Computed values

transition-state theory on rev-vdW-DF2//r2SCAN+rVV10 predicts that trimethoxy(phenyl)silane adsorbed on amorphous SiO2 with 4.1×10¹⁴ OH/cm² (1.45 nm² slab cell, gas phase at 10 Pa) (remark: not checked against measurements; one patch of a glass that a learned potential made; the slab has a lower form) has a log10 of the equilibrium fractional coverage by the intact molecule, ignoring reactions (250 °C) of -3.6.